Computed values

V_O + 2H defect close to the HfO2/Si(001) interface, 6.5 Å inside the amorphous HfO2 layer from interface 1, the top (001) Si face by HSE06 (remark: one site in one model; a lower structure may be missing; not checked against measurements) → binding energy (positive if bound) relative to 2 separate atoms of interstitial H 6.9 Å into the amorphous HfO2 (Fermi level at the VBM of Si) -0.53 eV, binding energy (positive if bound) relative to 2 separate atoms of interstitial H 6.9 Å into the amorphous HfO2 (Fermi level at mid-gap of Si) 0.60 eV